First-principles data

a single Rh adatom at a B step (with a triangular microfacet), with Sn in every second site of its edge, of Rh(111); RPBE (remark: the same calculation in r2SCAN+rVV10 missed its lab check on barriers; the adatom is metastable, as it's lower once it enters or rearranges the surface; the added element's arrangement is assumed); upper-terrace surface diffusion activation energy, hop mechanism 0.166 eV; diffusion barrier for hopping along the lower step edge 0.569 eV; step-down diffusion barrier via atomic exchange, relative to the upper-edge site 0.092 eV; ΔE_ES for the exchange mechanism, E_TS(descent) − E_TS(terrace) 0.045 eV